Computed values

- gas-phase dissociative electron attachment e⁻ + PhOMe → C7H7O (SMILES [CH2]Oc1ccccc1) + H⁻, parent molecule: anisole: B2GP-PLYP-D3(BJ)//ωB97X-D3(BJ) (remark: not checked against measurements) thermochemical threshold energy at 0 K 3.54 eV
- hexagonal La2O3, O_i center, charge +1, spin 1/2, about Ci symmetry, nucleus: O with 4 La at 2.38 to 2.41 Å and 1 O at 2.60 Å, 2.6 Å from the atom with the most spin, mean of 2 alike: r2SCAN on HSE06 geometries (remark: this charge is never the stable one) quadrupole coupling eQVzz/h of ¹⁷O -0.65 MHz, net spin on the atom (in its Voronoi cell) 0.047 electrons
- magnesium- and tantalum-codoped wurtzite AlN, with 16.7% and 8.33% of cation sites occupied, respectively, -1% biaxially strained (0001) film, disorder represented by a single Al36Mg8Ta4N48 SQS, concerted polarization flip through the flat-layered hexagonal structure: r2SCAN+rVV10 mean travel of the anions relative to the cations 1.205 Å, effective charge of an anion over its travel -2.98 e
- the gas-phase dissociation LuBr3⁺ → LuBr2⁺ + Br: ωB97M-V//ωB97X-D3(BJ) (remark: not checked against measurements) dissociation energy at 0 K 1.37 eV
- amorphous InGaZnO4, O atom (bonded to 1 In, 2 Ga and 1 Zn at 1.86 to 2.22 Å), pristine structure from quench run 3: r2SCAN with semicore states (remark: such values missed their lab check; a learned potential made the glass) quadrupole coupling C_Q of ¹⁷O 1.84 MHz
- a-InGaZnO (In:Ga:Zn = 2:1:1), In atom (neighbours O at 2.06, 2.09, 2.11 and 2.32 Å; nearest metal Ga at 3.13 Å; 1.92 Å from the defect) with the most spin in its sphere at an O vacancy (charge +1; the missing O was bonded to 4 In; nearest metals In at 1.9 Å, In at 2.3 Å, In at 2.5 Å, In at 2.7 Å and In at 3.6 Å): LAK on r2SCAN geometries (remark: a learned potential made the glass; this form is never the stable one in HSE06) net s spin on the atom (in its PAW sphere) 0.083 electrons, net p spin on the atom (in its PAW sphere) 0.082 electrons, net d spin on the atom (in its PAW sphere) 0.003 electrons
- hydroxylated monoclinic HfO2(-111) (2.3 terminal OH nm⁻², 2.3 bridging OH nm⁻²), etch step *Hf + *OH + HF(g) → *Hf-F + H2O(g) (HF turning OH into H2O), simulation cell with a 1.31 nm² cross-section parallel to the surface: rev-vdW-DF2//r2SCAN+rVV10 (remark: not checked against measurements; a barrierless path may exist; a better way to the gas may need less; a higher saddle may lie on the way; a lower path may exist; the saddle covers only a later part of the step) overall barrier (largest rise from any state to a later one, desorption included) 1.07 eV
- interstitial H in a non-crystalline In-Ga-Zn mixed oxide (In:Ga:Zn = 3:2:1 by moles of metal), 174-atom supercell, sample 1: DD-PBE0 + transition-state theory with r2SCAN prefactors (remark: a learned potential made the glass; the activation energy is too high, to judge by measurements) log10 of the defect's diffusivity in cm²/s (charge +1, at 100 °C) -18.2, log10 of the defect's diffusivity in cm²/s (charge +1, at 200 °C) -14.7, log10 of the defect's diffusivity in cm²/s (charge +1, at 300 °C) -12.4, log10 of the defect's diffusivity in cm²/s (charge +1, at 400 °C) -10.8
- monoclinic ZrO2 in P21/c, migration of the Ta_Zr–Vac_Zr pair, path: the lowest for long-range travel along one line, charge -3: HSE06 (remark: a rival form or path lies close; not checked against measurements) lowest principal value of the saddle's elastic dipole less the ground state's orientation average (positive if it expands the crystal) -12.4 eV, middle principal value of the saddle's elastic dipole less the ground state's orientation average (positive if it expands the crystal) 1.9 eV, highest principal value of the saddle's elastic dipole less the ground state's orientation average (positive if it expands the crystal) 11.4 eV
- model 2 of the a-SiO2/a-InGaZnO4 interface with a nearby O vacancy and added S, 1.7 angstroms inside the SiO2 (amorphous) from interface 1: HSE06 (remark: one site in one model; a metastable level; this method missed its lab check) transition level above valence band of amorphous InGaZnO4 (+2/+1) 2.18 eV, transition level above valence band of amorphous InGaZnO4 (+1/0) 0.76 eV
- am-Al2O3 with a surface OH concentration of 7.2 per nm², N atom (bonded to 2 H and C, and to Al of the surface) of intact adsorbed aniline, surface coverage 0.90 nm⁻²: r2SCAN ΔSCF on r2SCAN+rVV10 geometries (remark: not checked against measurements; one small patch, and a learned potential made the glass; the surface is metastable, as it has a lower form) core-level N 1s binding-energy shift (relative to N bonded to 2 H and C in gaseous aniline) 0.88 eV, initial-state part of the N 1s shift (relative to N bonded to 2 H and C in gaseous aniline) 1.77 eV, final-state (screening) part of the N 1s shift (relative to N bonded to 2 H and C in gaseous aniline) -0.89 eV
- substitutional point defect P_N in an unsupported h-BN monolayer: HSE06 (remark: the electrons may not be bound; such values missed their lab check) transition level above valence band (0/-1) 5.98 eV, transition level relative to the vacuum level (0/-1) -0.59 eV
- hexagonal Co in P63/mmc, unsupported 0.4-nm-thick nanosheet with (0001) faces, made, thickness 2 ML, temperature 300 K, current direction [1-100]: r2SCAN on rescaled PBEsol geometries (remark: not checked against measurements) ballistic conductance per width 5.48 G₀/nm, ballistic conductance per cross-sectional area 1.06 ×10¹⁵ S/m², ratio to the bulk's ballistic conductance per area 1.03, ratio to the bulk's conductivity (at the same constant relaxation time) 1.16, share of the ballistic conductance in the majority spin channel 53 %
- wurtzite Al0.75Sc0.25N with 4.17% Y on the cation sublattice, fully relaxed, single Al34Sc12Y2N48 SQS: HSE06 on r2SCAN+rVV10 geometries (remark: this method missed its lab check) calculated band gap (counting any defect levels) 4.69 eV
- amorphous In-Ga-Zn oxide (In:Ga:Zn = 2:2:1), O atom (bonded to 1 In, 1 Ga and 1 Zn at 1.81 to 2.07 Å), defect-free, quenched sample 4: LAK on r2SCAN geometries (remark: such values missed their lab check; a learned potential made the glass) quadrupole coupling C_Q of ¹⁷O -4.56 MHz
- OH-covered a-SiO2 with 4.1 OH nm⁻², reaction O-SiH(NMe2)2* → O-SiH(NMeCH2)* + HNMe2 (hydrogen transfer between ligands; following O-H* + SiH(NMe2)3 → O-SiH(NMe2)2* + HNMe2; the grafted Si is bonded to one O of the surface), cell cross-section 1.45 nm² parallel to the surface: ωB97M-V//r2SCAN+rVV10 (remark: not checked against measurements; one patch of a glass that a learned potential made; other bonds change too) reaction energy (to the separated products) 2.93 eV, reaction energy (to the adsorbed products, before desorption) 1.49 eV, desorption energy of the gaseous product 1.44 eV
- alpha-GeTe, Ta_Ge center: DD-RSH-CAM (remark: this method missed its lab check on levels) zero phonon line (electron capture at charge +1) 0.36 eV, relaxation energy (electron capture at charge +1) 0.07 eV, emission peak if radiative (electron capture at charge +1) 0.29 eV, emission width at 300 K (electron capture at charge +1) 0.14 eV
- Al(SiH3)Cl⁻ formation by electron attachment to gas-phase Al(SiH3)Cl2 with loss of a neutral chlorine atom: ωB97M-V//ωB97X-D3(BJ) (remark: not checked against measurements) thermochemical threshold energy at 0 K 3.08 eV
- Al in place of one Mo atom 4.6 Å below the Mo(100) surface: RPBE on rescaled rev-vdW-DF2 geometries (remark: the same calculation in rev-vdW-DF2 missed its lab check on pure metals) substitution energy (Al taken from solid Al, Mo returned to solid Mo) -0.13 eV
- (Ca, Hf) co-doped layered hexagonal GaN with 25% Ca and 25% Hf on the cation sites, layers held flat, fully relaxed, single Ga24Ca12Hf12N48 SQS: r2SCAN+rVV10 volume per cation site 26.21 Å³, c/a ratio 1.297
- vapor-phase elimination of atomic I from CFI3 to give CFI2: PBE0-D3(BJ)//ωB97X-D3(BJ) (remark: not checked against measurements) bond dissociation energy at 0 K 1.74 eV
- gaseous Mo(NH2)4, name: tetraamidomolybdenum: CCSD(T)//ωB97X-D3(BJ) (remark: not checked against measurements; a ground state's spin is unsure) adiabatic electron affinity 0.24 eV, anion vertical detachment energy 0.81 eV
- 2H-MoSe2 (P63/mmc) with Ta on 4.17% of the Mo sites (6.7×10²⁰ cm⁻³), bulk layered crystal, periodic array of neutral dopants, at the undoped r2SCAN+rVV10 lattice, no spin-orbit coupling: r2SCAN on r2SCAN+rVV10 geometries (remark: the same calculation in HSE06 missed its lab check) calculated change in the band gap on doping (between the host-like band edges) -0.027 eV
- AlMe2Cl adsorbed on GaN(0001), with three F for every four top Ga atoms, intact molecule, surface coverage 0.95 nm^-2: ωB97M-V//r2SCAN+rVV10 (remark: not checked against measurements; the slab has an unscreened polarization field; counts from the monomer, though the vapour can be largely dimers; at best metastable, as a reacted form is lower in r2SCAN+rVV10; a bond of the surface opens) adsorption energy (negative if bound) -3.18 eV